Calculated properties

* amorphous InGaZnO4 (cooled at 3 K/ps), O atom (bonded to 2 Ga and 1 Zn; 3.77 Å from the defect) at interstitial H (charge -1; as a hydroxyl; nearest metals Zn at 2.5 Å, In at 2.6 Å, In at 2.7 Å, In at 2.7 Å and In at 2.7 Å): LAK on r2SCAN geometries (remark: such values missed their lab check; a learned potential made the glass; metals trap two of the electrons, and in HSE06 such forms are almost never as stable as charge +1; includes a lasting rearrangement of the glass) ¹⁷O C_Q 3.68 MHz
* wurtzite BeO doped with 25% Zn on the cation sites, zero stress, one Be36Zn12O48 special quasirandom structure (SQS): r2SCAN+rVV10 effective coordination number of beryllium 3.9, mean bond distance of Be to its bonded neighbours 1.665 angstrom, effective coordination number of zinc 4.0, mean bond distance of Zn to its bonded neighbours 1.924 angstrom, effective coordination number of oxygen 3.5, mean bond distance of O to its bonded neighbours 1.690 angstrom
* gaseous InCl2(StBu), name: (tert-butanethiolato)dichloroindium: binary-encounter-Bethe (BEB) theory on G0W0 levels//ωB97X-D3(BJ) (remark: not checked against measurements) electron-impact TICS at 10 eV 0.0633 Å², electron-impact TICS at 12 eV 0.773 Å², electron-impact TICS at 15 eV 3.92 Å², electron-impact TICS at 20 eV 9.98 Å², electron-impact TICS at 30 eV 18.2 Å², electron-impact TICS at 50 eV 24.8 Å²
* amorphous In-Ga-Zn-O (In:Ga:Zn = 1:1:4), O atom (bonded to 1 Ga and 2 Zn; 2.82 Å from the defect) at interstitial H (charge +1; as a hydroxyl; nearest metals Zn at 2.4 Å, Zn at 2.4 Å, Zn at 2.4 Å, Zn at 2.6 Å and In at 2.7 Å): r2SCAN (remark: not checked against measurements; a learned potential made the glass; includes a lasting rearrangement of the glass; without the cell's charged background, about 0.2 eV higher per unit of positive charge; with the core hole its sign may differ) initial-state chemical shift of the O 1s binding energy from its mean in the defect-free film 0.06 eV, initial-state chemical shift of the O 1s XPS binding energy from the same atom's defect-free value -0.06 eV
* chlorinated m-HfO2(-111) with 2.3 singly coordinated and 6.9 bridging Cl per nm², recoil ejection of HfCl from the surface, single trajectory, E_recoil = 15.58 eV, HfCl with its bridging ligands kicked collectively along the outward normal, 6 Hf–O + 1 Hf–Cl + 1 Cl–Hf bonds to the surface, Hf depth 2.88 Å below the top atom, cell area 1.31 nm², 0 K, leaving fragment = kicked atoms + ligands still attached − any lost: r2SCAN molecular dynamics (remark: may be off, as the trajectory didn't conserve energy well) fragment rise at 15.01 fs 0.55 angstrom, fragment rise at 30.64 fs 1.07 angstrom, fragment rise at 47.69 fs 1.58 angstrom, fragment rise at 65.69 fs 2.06 angstrom, fragment rise at 86.69 fs 2.56 angstrom, fragment rise at 107.69 fs 3.01 angstrom
* MoP [P-6m2], O migration by the interstitial mechanism: PBEsol on rescaled r2SCAN geometries (remark: not checked against measurements) E_m in the (001) plane (w/o ZPE) 2.25 eV, diffusion barrier in the (001) plane with r2SCAN zero-point correction 2.23 eV
* interfacial S at coincident Mo(110)/w-AlN(000-1) (N-terminated), 0.84 nm² of interface per solute atom, surface cell ratio 6:5, relative rotation 19.5°, residual AlN strain 1.4% / -0.6%: RPBE (remark: the same calculation in r2SCAN missed its lab check; an idealized interface, with no sites tried inside the AlN; includes a transfer of charge that parted faces wouldn't have) change in ideal work of separation per segregant atom, Rice-Wang thermodynamic model, segregant on the AlN fracture surface (negative if embrittling) -0.69 eV
* rhombohedral lanthanum aluminum oxide [R-3c, rhombohedral], Re_Al defect: r2SCAN with HSE06 band edges (remark: spin-orbit coupling matters here, and is left out; less sure for a partly filled d or f shell; r2SCAN misplaces the host's 4f levels; the host's gap may be too narrow) (+4/+3) transition level above the valence band 1.46 eV, (+4/+3) transition level below the conduction band 3.85 eV, (+3/+2) triple donor level above the valence band 1.91 eV, (+3/+2) triple donor level below the conduction band 3.41 eV, (+2/+1) double donor level above the valence band 2.35 eV, (+2/+1) double donor level below the conduction band 2.97 eV